Calculated properties

Within r2SCAN meta-GGA, hexagonal tantalum nitride in P$\bar{6}$2m (ε structure, shear loading along [0001] on (01$\bar{1}$0), remaining stress components relaxed to zero) (remark: past the first instability in r2SCAN) is found to have a stiffness of the softest long-wavelength acoustic mode at a shear strain of 21% of -1339.7 GPa. Within r2SCAN meta-GGA, cubic niobium carbide in Fm$\bar{3}$m (sheared along [1$\bar{1}$0] on (110), cell otherwise free to relax) is found to have a stiffness of the softest long-wavelength acoustic mode at a shear strain of 7% of 153.4 GPa.